Formula, System, Functional, Remark, d(C–H) [angstrom], Height above the topmost non-hydrogen atom of the adsorbate-free surface [angstrom]
"dehydrated a-SiO2 surface carrying free OH groups (1.4 per nm²) alongside strained, exposed Si atoms", "C atom (bonded to H and 2 C; C-C 1.36 to 1.44 Å; one of 2 alike) of intact adsorbed MgCp2, surface concentration Γ = 0.69 nm⁻²", r²SCAN+rVV10, "one small patch, and a learned potential made the glass; the surface is metastable, as it has a lower form; partly dissociated, with a bond stretched by over 18%; at best metastable, as a reacted form is lower", 1.08, 2.2